SrSnSeS (Pmm2) | r²SCAN+rVV10 | formation energy: -1.43 eV per atom
CoNiP (P4/nmm) | r²SCAN | magnetic moment: 0.00 μB/atom
Y₂TiSiO₇ (Cm, No. 8) | r²SCAN | formation energy: -3.55 eV per atom
Ba₂OI₂ (P4₂/m, No. 84) | r²SCAN | formation energy: -2.43 eV per atom